{"compound": "clean Mo(110) surface", "system": "surface Mo atom (bonded to 10 Mo, and to 2 Si of the adsorbate; 0.1 Å above the adsorbate-free surface's top heavy atom) beside intact adsorbed Si2H6, adsorbate coverage of 0.89 per nm²", "method": "PBEsol ΔSCF on r²SCAN+rVV10 geometries", "remark": "its lab check passed, but had no case like this; partly dissociated, with a bond stretched by over 18%; at best metastable, as a reacted form is lower", "Mo 3d5/2 core-electron binding energy (CEBE) from EF on a scale anchored to one measured line [eV]": 227.65, "Mo 3d5/2 relative binding energy (substrate line set to zero) [eV]": -0.25}